Computed values

DFT (PBE) predicts that ordered Cs0.5Li0.5Ir2Si2 [P4mm, #99] has a ρ_calc of 8.36 g/cm^3, a decomposition energy (negative if stable) of 131 meV atom⁻¹, an E_coh of 5.45 eV atom⁻¹ and an electronic density of states at the Fermi level N(EF) of 0.39 per eV per atom.

DFT (r2SCAN) predicts that Sc3IrGa3Ge2 [Pm, #6] has a calculated energy gap of 0.00 eV.

Our DFT code (LDA) predicts that NbN on nitride planes Al·Al·Al·Ga·Ga·Ga·Al·Al·Ga·Ga·Ga on GaN at +0% strain, In in channel plane 5 (remark: planes in order from the GaN) has a sheet carrier density of 10.6 10¹²/cm², a mean barrier height ⟨ΦB⟩ of 1.25 eV, a smallest buckling amplitude among the nitride planes of 0.55 Å, a 2D electron gas depth of 9.69 Å and a subband level spacing ΔE_sub of 0.893 eV.

DFT (r2SCAN) gives NaBi2Te4 [R-3m, #166] a mean atomic volume of 33.9 Å³/atom.

Our DFT code (PBEsol) predicts that Si: silicon with 1 C, 1 O and 2 Si added, structure c6750f has an E_rel (start = 0) of -0.09 eV.

DFT (r2SCAN) gives TiGeO4 [Pnc2, #30] a ρ_calc of 5.26 g/cm^3, a decomposition energy (negative if stable) of 34 meV atom⁻¹ and an E_coh of 5.83 eV atom⁻¹.

r²SCAN+rVV10 gives K3Ag3Bi2 [R-3m] an enthalpy of formation of -0.31 eV atom⁻¹.

r²SCAN+rVV10 predicts that ZrCl2F2 [I4/mmm, #139] has a magnetic moment per atom of 0.00 μ_B/atom.

VASP (PBEsol with hybrid band edges) gives the 4H polytype of SiC containing 10^20.4 Al dopant atoms/cm³ after growth at 2025 °C in a 10^−0.5 bar hydrogen ambient with anion share 1 (remark: hydrogen from H2 or its compound with the anion, whichever gives it the lower chemical potential; in holes, at the solubility limit) a log10 of the maximum achievable doping in cm⁻³ of 17.73.

DFT (r2SCAN) predicts that tetragonal barium molybdate has an enthalpy of formation of -2.76 eV atom⁻¹. When it is measured, the formation enthalpy is -1507.5 kJ/mol (298 K).

DFT (r2SCAN) predicts that ReMn2Os5 [Amm2, #38] has a site magnetic moment (max.) of 2.67 μ_B, a Js of 0.31 T, a magnitude of the spin polarization at the Fermi level of 34 % and a FM stabilisation energy against the most favourable competing order of 17 meV per magnetic atom.

HSE (32% exact exchange) with Kumagai-Oba charge correction gives oxygen-doped Al12Ga36N48 subjected to +1.5% strain a (+/−) level depth of -0.269 eV and a defect photoionization energy of 1.34 eV.

r²SCAN+rVV10 gives NbSe2Cl2 [P-1, #2] an enthalpy of formation of -1.17 eV atom⁻¹.

DFT (r2SCAN) predicts that tetragonal Zr2Cu has a magnetic moment per atom of 0.00 μ_B/atom.

Our DFT code (PBE) predicts that a Σ7(21-30) titanium bicrystal with two Ni impurity atoms at the interface has a GB energy of -0.286 J/m^2 and a solute segregation energy of -1.03 eV per solute.

DFT (PBEsol) predicts that Ho3Ru2Pt [P-3m1, #164] has a mean atomic volume of 18.9 Å³/atom.